As1 F6 K1 in R3̄ was studied in WC, where its calculated smallest direct gap equals 5.002 eV.

Mg4 S1 Se2 Te1 in P4̄m2 (-1.6% strain applied along the [110] axis) was studied in r²SCAN0, where its calculated smallest direct gap equals 3.938 eV.

AlBP2 in R3m (at 2 GPa) was studied in mBEEF, where its calculated smallest direct gap equals 2.085 eV.

Experiment gives unstrained SnO2 (tetragonal, P42/mnm) a band gap of 3.6 eV. cubic SnO₂ in Pa3̄ (+1% strain applied along the [111] axis) was studied in WC, where its calculated smallest direct gap equals 1.004 eV.

Measurements on unstrained Mg2Si (antifluorite, Fm-3m) find a smallest direct gap of 2.27 eV (E0 transition at k = 0, tentative assignment, electroreflectance). beta-Mg₂Si (-2.4% strain applied along the [001] axis) was studied in HSE06, where its calculated smallest direct gap equals 2.589 eV, its energy relative to the unstrained cell equals 4.668 meV/atom and its uniaxial stress, positive in tension equals -2.962 GPa.

BaS2 in I4/mcm (+1.5% biaxial strain in the (001) plane) was studied in PBEsol, where its calculated smallest direct gap equals 1.756 eV.

Bi2 Mg2 Sr1 in I4/mmm (under biaxial strain of -2% in the (001) plane) was studied in PBEsol (remark: doubtful: the gap is so narrow that the bands may be crossed or inverted), where its calculated smallest direct gap equals 0.192 eV.

Ca1 O2 in Cmcm was studied in r²SCAN0, where its calculated smallest direct gap equals 6.186 eV.

LiBGeO4 in I-4 (on the lattice of LiBSiO4) was studied in QSGW, where its calculated smallest direct gap equals 9.691 eV.

Within r²SCAN+rVV10, Au2 S2 Se1 Sn1 in Cmc2₁ is found to have a calculated smallest direct gap of 1.541 eV.

Within HSE06, Br3 I1 Pt2 in P1 (under biaxial strain of -3% in the (001) plane) is found to have a calculated smallest direct gap of 2.510 eV.

Br1 Cl1 K2 in P4/mmm was studied in HSE06, where its calculated smallest direct gap equals 5.873 eV.

Within LDA, Br1 Cl1 N1 in P1̄ (under biaxial strain of +2.4% in the (100) plane) is found to have a calculated smallest direct gap of 1.815 eV.

Within DD-r²SCANH, O2 S1 in Fdd2 is found to have a calculated smallest direct gap of 7.381 eV.

Ag1 Ga1 Hg2 S2 Se2 in Cm was studied in GW (G0W0 from r²SCAN), where its calculated smallest direct gap equals 0.581 eV.

Within DD-RSH-CAM+SOC, Ag2 Au1 Rb1 S2 in C2/m (under biaxial strain of +0.8% in the (010) plane) is found to have a calculated smallest direct gap of 3.675 eV.

Cu1 Te2 Y1 in R3m was studied in evGW@r²SCAN, where its calculated smallest direct gap equals 1.205 eV.

Within GW (G0W0 from r²SCAN), Ge3 O2 Se4 in P1 (under biaxial strain of +2.4% in the (010) plane) is found to have a calculated smallest direct gap of 2.734 eV.

Within HSE06, Si2 Sn1 in C2/m (constrained to the GeSi₂ lattice) is found to have a calculated smallest direct gap of 0.865 eV.

Within DD-PBE0, Al1 Nb1 O4 in Cmmm is found to have a calculated smallest direct gap of 3.304 eV.

Mg2 Se1 Te1 in R3̄m (+1% strain applied along the [11̄00] axis) was studied in optB88-vdW, where its calculated smallest direct gap equals 1.319 eV.

Al1 Ga1 In2 P4 in Pmm2 was studied in ωB97X, where its calculated smallest direct gap equals 6.530 eV.

In1 N2 Sc1 in R3̄m (under biaxial strain of -1.5% in the (0001) plane) was studied in TASK, where its calculated smallest direct gap equals 2.324 eV.

Within r²SCAN0+SOC, CsLiCdO2 in P3m1 is found to have a calculated smallest direct gap of 3.757 eV.